{"formula": "p(2×2) buckled-dimer reconstruction of clean Si(100)", "case": "band of the torsion of CH3 bonded to N (one mode per cell) at the reacting site after the step Hf(NEtMe)4 → Hf(NEtMe)3* + NEtMe*, lateral cell size 1.2 nm²", "xc": "rev-vdW-DF2", "remark": "not checked against measurements; the product may have lower forms", "IR intensity per cell with the field normal to the surface [km/mol]": 0.0}
{"formula": "β-Si3N4(0001) surface terminated with 6.0 NH2 and 6.0 NH per nm²", "case": "band of the bend of NH bonded to Mo and N (the lower in wavenumber of 2 such; one mode per cell) at the reacting site after the step N-MoF5* + N2H4 → N-MoF4(NHNH2)* + HF (earlier: MoF6 binds at N-H and loses F as HF; one surface proton had also moved), lateral cell size 1.5 nm²", "xc": "PBEsol", "remark": "not checked against measurements; the product may have lower forms; less sure, as it couples to atoms that were held; rough, from few k-points", "integrated IR absorption intensity per cell, summed over both in-plane polarisations [km/mol]": 14}
{"formula": "alpha-cristobalite SiO2 (101) surface carrying 4.9 × 10¹⁴ single silanols/cm²", "case": "band of the bend of OH bonded to Si (mixed with the motion of the slab's own bonds; Si-O stretch of OH bonded to Si; 8 modes per cell), lateral cell size 1.6 nm²", "xc": "PBEsol", "remark": "not checked against measurements; rough, from few k-points", "integrated IR absorption intensity per cell, summed over both in-plane polarisations [km/mol]": 540}